First-principles data

crystal & space group & method & distance between the nearest phosphorus and sulfur atoms [Å] & d$_{NN}$(S–S) [Å] & distance between the nearest silver and sulfur atoms [Å] \\
\hline
Ag$_{2}$PS$_{5}$ & #8 & r2SCAN+rVV10 & 2.00 & 2.01 & 2.51 \\